DFT results

compound, symmetry, system, functional, remark, result
orthorhombic VRh, "Cmmm, No. 65", -, PBEsol+DMFT, -, largest lasting moment of a d shell in the paramagnet 0.360 μB; largest instantaneous moment of a d shell 1.894 μB; mass enhancement of the quasiparticles 1.389
orthorhombic VMo, "Cmmm, No. 65", -, PBEsol+DMFT, -, largest lasting moment of a d shell in the paramagnet 0.185 μB; largest instantaneous moment of a d shell 1.863 μB; mass enhancement of the quasiparticles 1.208
trigonal ZrRuCl6, "P31m, No. 157", -, PBEsol+DMFT, -, largest lasting moment of a d shell in the paramagnet 0.073 μB; largest instantaneous moment of a d shell 1.109 μB
trigonal Ni2Ga2Al, "P-3m1, No. 164", "(0001) biaxial strain, ε = +0.5%", PBEsol+DMFT, -, largest lasting moment of a d shell in the paramagnet 0.032 μB; largest instantaneous moment of a d shell 0.954 μB; mass enhancement of the quasiparticles 1.127
MnRh2Ti, Fm-3m, -, PBEsol+DMFT, -, largest lasting moment of a d shell in the paramagnet 3.951 μB; largest instantaneous moment of a d shell 4.049 μB
monoclinic MoPt, "P21/m, No. 11", -, PBEsol+DMFT, -, largest lasting moment of a d shell in the paramagnet 0.100 μB; largest instantaneous moment of a d shell 1.780 μB; mass enhancement of the quasiparticles 1.091
orthorhombic CrIr5, "Cmmm, No. 65", -, PBEsol+DMFT, -, largest lasting moment of a d shell in the paramagnet 0.825 μB; largest instantaneous moment of a d shell 2.200 μB; mass enhancement of the quasiparticles 1.332
orthorhombic HfV2C2, "Immm, No. 71", -, PBEsol+DMFT, -, largest lasting moment of a d shell in the paramagnet 0.110 μB; largest instantaneous moment of a d shell 1.746 μB; mass enhancement of the quasiparticles 1.155
SrCa2LaRh, P4/mmm, -, PBEsol+DMFT, -, largest lasting moment of a d shell in the paramagnet 0.006 μB; largest instantaneous moment of a d shell 1.021 μB; mass enhancement of the quasiparticles 1.006
trigonal RuCuAl4, "P3m1, No. 156", -, PBEsol+DMFT, -, largest lasting moment of a d shell in the paramagnet 0.220 μB; largest instantaneous moment of a d shell 1.507 μB; mass enhancement of the quasiparticles 1.175
La2YNi2, Cmmm, -, PBEsol+DMFT, -, largest lasting moment of a d shell in the paramagnet 0.041 μB; largest instantaneous moment of a d shell 1.001 μB; mass enhancement of the quasiparticles 1.085
orthorhombic BaMn2PbGe, "Cmcm, No. 63", -, PBEsol+DMFT, not the ground state, largest lasting moment of a d shell in the paramagnet 3.374 μB; largest instantaneous moment of a d shell 3.551 μB
orthorhombic TaPd2, "Cmcm, No. 63", -, PBEsol+DMFT, -, largest lasting moment of a d shell in the paramagnet 0.011 μB; largest instantaneous moment of a d shell 0.815 μB; mass enhancement of the quasiparticles 1.013
MgRuSn, Pmmm, -, PBEsol+DMFT, -, largest lasting moment of a d shell in the paramagnet 0.057 μB; largest instantaneous moment of a d shell 1.356 μB; mass enhancement of the quasiparticles 1.119
tetragonal MoSi, "P4/nmm, No. 129", -, PBEsol+DMFT, -, largest lasting moment of a d shell in the paramagnet 0.059 μB; largest instantaneous moment of a d shell 1.718 μB; mass enhancement of the quasiparticles 1.081
monoclinic NbWO4, "Pm, No. 6", -, PBEsol+DMFT, -, largest lasting moment of a d shell in the paramagnet 0.115 μB; largest instantaneous moment of a d shell 1.494 μB; mass enhancement of the quasiparticles 1.064
orthorhombic TiNbWAl, "Cmm2, No. 35", -, PBEsol+DMFT, -, largest lasting moment of a d shell in the paramagnet 0.087 μB; largest instantaneous moment of a d shell 1.740 μB; mass enhancement of the quasiparticles 1.081
tetragonal SrCo2Sn2, "I4/mmm, No. 139", -, PBEsol+DMFT, -, largest lasting moment of a d shell in the paramagnet 0.299 μB; largest instantaneous moment of a d shell 1.439 μB; mass enhancement of the quasiparticles 1.538
Co3NiGeSi3, R3, -, PBEsol+DMFT, -, largest lasting moment of a d shell in the paramagnet 0.052 μB; largest instantaneous moment of a d shell 1.326 μB; mass enhancement of the quasiparticles 1.234
Ni6Ga4AlSn, I4/mmm, -, PBEsol+DMFT, -, largest lasting moment of a d shell in the paramagnet 0.047 μB; largest instantaneous moment of a d shell 0.960 μB; mass enhancement of the quasiparticles 1.181
rhombohedral NbTe2H, "R3m, No. 160", -, PBEsol+DMFT, -, largest lasting moment of a d shell in the paramagnet 0.019 μB; largest instantaneous moment of a d shell 1.701 μB
cubic CrMn2Ni, "Fm-3m, No. 225", "(001) biaxial strain, ε = +2.4%", PBEsol+DMFT, -, largest lasting moment of a d shell in the paramagnet 1.949 μB; largest instantaneous moment of a d shell 2.719 μB; mass enhancement of the quasiparticles 3.499
hexagonal V4AlC2P, "P-6m2, No. 187", -, PBEsol+DMFT, -, largest lasting moment of a d shell in the paramagnet 0.122 μB; largest instantaneous moment of a d shell 1.780 μB; mass enhancement of the quasiparticles 1.197
Mg2Ru2O8ClF, Cm, -, PBEsol+DMFT, -, largest lasting moment of a d shell in the paramagnet 0.498 μB; largest instantaneous moment of a d shell 1.710 μB; mass enhancement of the quasiparticles 1.324
SrPd2P2, I4/mmm, -, PBEsol+DMFT, -, largest lasting moment of a d shell in the paramagnet 0.001 μB; largest instantaneous moment of a d shell 0.700 μB; mass enhancement of the quasiparticles 1.021
ScTi2Co3, P4/mmm, -, PBEsol+DMFT, -, largest lasting moment of a d shell in the paramagnet 0.318 μB; largest instantaneous moment of a d shell 1.617 μB; mass enhancement of the quasiparticles 1.442
hexagonal Co3Si, "P63/mmc, No. 194", uniaxial [0001] strain of +2.4%, PBEsol+DMFT, -, largest lasting moment of a d shell in the paramagnet 0.294 μB; largest instantaneous moment of a d shell 1.443 μB; mass enhancement of the quasiparticles 1.575
monoclinic TaWMo2, "C2/m, No. 12", -, PBEsol+DMFT, -, largest lasting moment of a d shell in the paramagnet 0.039 μB; largest instantaneous moment of a d shell 1.735 μB; mass enhancement of the quasiparticles 1.051
CaIrRuGe2, I-4m2, -, PBEsol+DMFT, -, largest lasting moment of a d shell in the paramagnet 0.064 μB; largest instantaneous moment of a d shell 1.424 μB; mass enhancement of the quasiparticles 1.071
tetragonal FeMn4Ni4, "I4/mmm, No. 139", -, PBEsol+DMFT, not the ground state, largest lasting moment of a d shell in the paramagnet 1.146 μB; largest instantaneous moment of a d shell 2.271 μB; mass enhancement of the quasiparticles 2.159
tetragonal SrZrPd2, "P4/mmm, No. 123", -, PBEsol+DMFT, -, largest lasting moment of a d shell in the paramagnet 0.020 μB; largest instantaneous moment of a d shell 0.693 μB; mass enhancement of the quasiparticles 1.005
tetragonal Cr5S4, "I4/m, No. 87", lattice fixed to that of V5S4, PBEsol+DMFT, -, largest lasting moment of a d shell in the paramagnet 1.592 μB; largest instantaneous moment of a d shell 2.534 μB; mass enhancement of the quasiparticles 3.034